Computed values

compound & case & theory & remark & average reaction energy per adsorbate (uncoated surface and gas as reference, negative = favourable) [eV] \\
\hline
uncoated AlN(10$\bar{1}$0) substrate & ordered monolayer of the carboxylic acid C19H38O2 (R-COOH → RCOO* + H*, R = octadecyl, H* on a surface anion), molecular coverage 3.24 nm⁻², 1 per periodic cell & r²SCAN+rVV10 on rev-vdW-DF2 geometries & not checked against measurements & -6.17 \\